Simulation summary

According to ωB97X-D3(BJ), the gas-phase ligand exchange Rh(acac)(cod) + SiCl4 → Rh(cod)Cl + SiCl3OC(CH3)(CHC(CH3)(O)) (acac: acetylacetonate, cod: 1,5-cyclooctadiene) has a S(TS) − ΣS(isolated starting reactants) at 298 K and 1 bar for step 2 of 2 on the singlet path of -187.2 J/(mol K) and a zero-point energy contribution to the transition-state enthalpy relative to the separated reactants (singlet pathway, step 2 of 2) of 2.6 kJ/mol. According to ωB97X-D3(BJ), the gas-phase ligand-exchange reaction ZrCl$_4$ + BBr$_3$ → ZrBrCl$_3$ + BBr$_2$Cl has a S(TS) − ΣS(isolated starting reactants) at 298 K and 1 bar for step 1 of 2 on the singlet path of -160.2 J/(mol K) and a zero-point energy contribution to the transition-state enthalpy relative to the separated reactants (singlet pathway, step 1 of 2) of 0.5 kJ/mol.